Calculations on a pair made of a substitutional N impurity at the O site and a substitutional Zn impurity at the Sn site in tetragonal rutile SnO₂ (charge -2, spin 1/2, about C2v symmetry, nucleus: N with 1 Zn at 2.06 Å and 2 Sn at 2.08 Å, part of the defect and with the most spin) with r2SCAN on HSE06 geometries yield a ¹⁴N NQCC of 4.21 MHz and an atomic spin population (Voronoi partitioning) of 0.930 electrons.
With r2SCAN molecular dynamics, we obtain for the recoil ejection of N from the surface of GaN(0001) with three Cl for every four top Ga atoms (outward normal impulse on the nitrogen atom, bound to the surface via 4 gallium neighbors and recessed 2.76 Å from the highest atom, recoil energy 12.44 eV, one trajectory in a 1.05 nm² cell at 0 K) a maximum force opposing ejection of the N atom of 4.77 eV/Å, a vertical distance risen by N at the point of strongest force of 1.34 Å, an exit angle relative to the surface normal as the nitrogen breaks free of 17 degrees, a lateral KE of the ejected N as it comes clear of 0.09 eV, an E_kin of the slab at the instant the ejected N clears the surface of 1.33 eV and a Δr_max of the slab atoms as the ejected N comes clear of 1.21 Å.
With r2SCAN+rVV10//rev-vdW-DF2, we obtain for the reaction Al(CH3)3* → Al(CH3)2* + CH3* on Al-terminated NiAl(100) (remark: this method puts whole depositions too far uphill) a ΔE_rxn (species adsorbed separately) of -0.69 eV.
With hybrid DFT (HSE06), we obtain for a substitutional W impurity at the In site in Al3 As4 In1 in P4̄3m (ordered alloy, elemental reference states for all atomic chemical potentials) (remark: a hybrid suits this metal reservoir poorly; not checked against measurements) a ΔH_f (E_F = E_VBM + E_g/2) of 3.53 eV, a q minimizing the formation energy E_f(q) at E_F = E_g/2 above the VBM of 1 e, a ΔE_f(q = +1) with the Fermi energy at the VBM of 2.46 eV, a ΔE_f(q = 0) with the Fermi energy at the VBM of 3.70 eV and a ΔE_f(q = -1) with the Fermi energy at the VBM of 5.44 eV.
Calculations on Mg on the W site at the (112)[11̄0] symmetric tilt grain boundary in C11b WSi₂ (ground-state solute position, one solute per 0.82 nm² of boundary) with DFT (r2SCAN) yield a minimum Mg-Si distance from the solute of 2.63 Å, a minimum Mg-W distance from the solute of 3.40 Å and a V_Voronoi of the Mg solute of 16.8 Å³.
With LAK on r2SCAN geometries, we obtain for an O atom (bonded to 4 In; 2.83 Å from the defect) at interstitial H (charge -1; as a hydroxyl; nearest metals In at 2.5 Å, In at 2.5 Å, Zn at 2.5 Å, In at 2.6 Å and In at 2.7 Å) in non-crystalline In–Ga–Zn oxide with [In]:[Ga]:[Zn] = 5:1:3 (remark: such values missed their lab check; a learned potential made the glass; it may ionize in a larger cell; metals trap two of the electrons, and in HSE06 such forms are almost never as stable as charge +1; includes a lasting rearrangement of the glass; the sign means little, as η is near 1) a ¹⁷O C_Q of -1.06 MHz.
With optB88-vdW//rev-vdW-DF2, we obtain for adsorbed H atom on δ-phase Ni₂Si(100) (setting b < a < c) with Ni termination and a precoverage of 7.6 CH₃ per nm² (1.05 nm² of surface per periodic cell) (remark: the same calculation in rev-vdW-DF2 missed its lab check on clean surfaces; the search may have missed a lower arrangement of the layer) a reaction energy of formation from gaseous H₂ of 0.02 eV and a ΔE_ads relative to the clean surface (positive = weaker adsorption) of 0.23 eV.
Calculations on a pair made of a substitutional N impurity at the O site and an O vacancy defect in periclase (MgO) (charge +2, spin 1/2, about C2 symmetry, nucleus: O with 6 Mg at 2.09 to 2.12 Å, 3.02 Å from the atom with the most spin, mean of 2 alike) with r2SCAN on HSE06 geometries (remark: in a test radical the isotropic part was over 25% off the all-electron value) yield a ¹⁷O Fermi contact term of -4.42 MHz and an axial component of the ¹⁷O hyperfine tensor, (A∥ − A_iso)/2 of -3.83 MHz.
With r2SCAN+rVV10, we obtain for an O vacancy near the interface of amorphous SiO₂ on monolayer MoS₂ (layer: amorphous SiO₂, distance from interface 1: 7.5 Å, bonded atoms: 2 Si) (remark: one site in one model; a metastable level in HSE06; includes a wider rearrangement of the stack; not converged with the cell's size; the same calculation in HSE06 missed its lab check) a trap energy above the valence band of 1L MoS₂, +2/+1 transition of 1.06 eV.
Calculations on a pair made of a substitutional Zn impurity at the Al site and H at an interstitial site in sapphire (Al₂O₃) (charge -1, spin 1/2, about C3 symmetry, nucleus: H with 1 Zn at 1.77 Å and 1 Al at 1.95 Å, part of the defect and with the most spin) with r2SCAN on HSE06 geometries (remark: this charge is never the stable one) yield an A_iso(¹H) of 1375 MHz, an axial component b of the ¹H hyperfine tensor (with A∥ = a + 2b) of 6.29 MHz and an atomic spin population (Voronoi partitioning) of 0.622 electrons.
Calculations on GaP (F-43m) with Sc on 3.12% of the Ga sites (7.7×10²⁰ cm⁻³) (periodic array of neutral dopants, at the undoped r2SCAN lattice, no spin-orbit coupling) with LAK on r2SCAN geometries (remark: not checked against measurements) yield a number of delocalized host-band carriers per dopant atom of 0.00.
With HSE06-D3(BJ)//r2SCAN+rVV10 with a ωB97M-V cluster correction, we obtain for the etch step (*O)SiF(CH3)2 + HCl(g) → *OH + SiClF(CH3)2(g) (HCl breaking the last Si-O back bond) on α-cristobalite SiO₂(101) surface with 4.9 single silanols/nm² (computational cell spanning 1.63 nm² in the surface plane) (remark: not checked against measurements) a binding energy of the reactant to the surface (negative if bound) of -0.39 eV, a relative energy of the separated products (separated reactants = 0) of 0.53 eV, a reaction energy from separated reactants to adsorbed products of 0.01 eV and an energy required to desorb the volatile reaction product of 0.52 eV.
Calculations on the reaction Si-H* + TaF5 → Si-TaF4* + HF (ligand exchange on a hydrogen-ended surface) on hydrogen-passivated Si(100)-2×1 surface with one H bonded to each dimer Si atom (calculated in a cell of 1.18 square nanometers) with RPBE//r2SCAN+rVV10 (remark: not checked against measurements) yield an initial-state adsorption energy ΔE_ads (negative if energetically favourable) of 0.28 eV, a ΔE from infinitely separated reactants to infinitely separated products of 1.51 eV, a reaction energy from isolated reactants to adsorbed products (before desorption) of 1.56 eV and an energy cost of releasing the product molecule from the surface into the gas phase of -0.05 eV.
Calculations on an O atom (bonded to 2 In, 1 Ga and 1 Zn; to 2 In and 1 Ga without the defect; 3.72 Å from the defect) at interstitial H (charge -1; as a hydroxyl; nearest metals Zn at 2.5 Å, Ga at 2.7 Å, Zn at 2.7 Å, In at 2.9 Å and In at 2.9 Å) in amorphous In-Ga-Zn oxide (In:Ga:Zn = 2:1:3) with DFT (r2SCAN) (remark: such values missed their lab check; a learned potential made the glass; it may ionize in a larger cell; metals trap two of the electrons, and in HSE06 such forms are almost never as stable as charge +1; includes a lasting rearrangement of the glass) yield a ¹⁷O C_Q of 3.67 MHz and a quadrupolar asymmetry parameter η_Q of 0.72.
Calculations on a pair made of a substitutional Be impurity at the Al site and a substitutional Sc impurity at the Al site in w-AlN (charge +1, spin 1, about C1 symmetry, nucleus: Sc with 4 N at 2.02 to 2.14 Å, part of the defect, 3.77 Å from the atom with the most spin) with r2SCAN on HSE06 geometries (remark: not checked against measurements) yield an eQV_zz/h at the ⁴⁵Sc nucleus of -16.8 MHz.
With optB88-vdW//rev-vdW-DF2, we obtain for the surface reaction HfBr₂(ads) + H(ads) → HfBr(ads) + HBr(ads) on Si-terminated HfSi(210) (lattice parameters b < c < a) (remark: the same calculation in rev-vdW-DF2 missed its lab check; the saddle is mainly another motion than the bond's breaking) an energy barrier measured from the isolated adsorbed reactants of 2.72 eV.